DFT results

We ran RPBE + harmonic transition-state theory on rescaled r2SCAN geometries and vibrations on interstitial Br (Br_i) diffusion in Ta (Im-3m) (remark: not checked against measurements; most of the impurity would be trapped at vacancies, so a measured diffusivity would be lower) and found that its log10 of the diffusivity in m²/s (100 °C) is -15.2, its log10 of the diffusivity in m²/s (400 °C) is -11.5, its log10 of the diffusivity in m²/s (800 °C) is -9.8, its activation energy of diffusion (Arrhenius slope at 400 °C) is 0.61 eV and its log10 of the diffusion prefactor D0 in m²/s (400 °C) is -6.9.